| formula | space group | system | theory | result | observed |
|---|---|---|---|---|---|
| ThO2 | #225 | -0.75% uniaxial deformation along [111] | r2SCAN | lowest ω_opt(Γ) (< 0 if imaginary) 272.4 cm⁻¹; κl,avg (300 K) 15.83 W/(m·K); κph(300 K) perpendicular to the c axis 15.68 W/(m·K); lattice contribution to the c-axis thermal conductivity at 300 K 16.13 W/(m·K); isotropic average of the lattice thermal conductivity tensor at 300 K in the absence of isotopic disorder 15.84 W/(m·K) | unstrained ThO2 (Fm-3m): thermal conductivity 10 W/(m K), thermal conductivity 13 W/(m K) (300 K, density 9110 kg/m3); unstrained ThO2 (cubic, Fm-3m): thermal conductivity 10 W/(m K) (ceramic, 293 K) |
| ordered Mg0.5Hg0.5O | #166 | +2% uniaxial deformation along [1-100] | r2SCAN | lowest ω_opt(Γ) (< 0 if imaginary) 129.0 cm⁻¹ | - |
| K2BaSnI6 | #146 | +1.6% uniaxial deformation along [11-20] | PBEsol | lowest ω_opt(Γ) (< 0 if imaginary) 26.27 cm⁻¹ | - |
| tetradymite-type Sb2SeTe2 | - | - | optB88-vdW | lowest ω_opt(Γ) (< 0 if imaginary) 48.60 cm⁻¹ | - |